{"compound": "low quartz (silica)", "system": "vacancy–Mg complex (V_O–Mg_Si), total spin moment of 0 μB in the 0 charge state and 1 μB in the -1 charge state, with a metastable structure in the -1 charge state", "method": "r2SCAN meta-GGA", "remark": "one vibration describes it poorly; such values missed their lab check", "Huang–Rhys factor in charge state 0, starting from the geometry of charge state -1": 82, "energy of the effective phonon mode at charge 0, 1D configuration coordinate for the 0/-1 transition [meV]": 31, "energy of the effective phonon mode at charge -1, 1D configuration coordinate for the 0/-1 transition [meV]": 18, "PL band width W(0 K) for hole capture by the -1 state [eV]": 0.53}